compound & symmetry & case & method & IP [eV] \\
\hline
monoclinic HgCd2S3 (mercury cadmium sulfide) & Cc, no. 9 & (33-1) face, top layer HgCd2S3, then HgCd2S3, from the bulk band edges & r²SCAN+rVV10 & 6.14 \\
K2NiF4-type Rb2MgF4 & I4/mmm & (001) surface, ending in RbF over MgF2, from the bulk band edges & r2SCAN & 6.42 \\